Computed values

Task: estimate the WC result for Mg3VO4 [P2/c].
Answer: calculated smallest direct gap 1.095 eV

Q: What does LDA give for stannite-type Ag₂ZnGeSe₄?
A: The energy of formation is -0.2 eV/atom.

Q: What does r2SCAN give for Be₂Zn₃S₄Te [R3m, no. 160]?
A: The volume is 19 Å³/atom.

Task: estimate the HSE06 result for hcp elemental iron [P6₃/mmc, no. 194] (applied [0001]–[11̄00] shear of +1.5%).
Answer: density of states within about 0.2 eV of the Fermi level 0.793 states/eV per atom, mean Fermi velocity 5.379 10⁵ m/s, energy relative to the unstrained cell 1.384 meV/atom and shear stress 3.057 GPa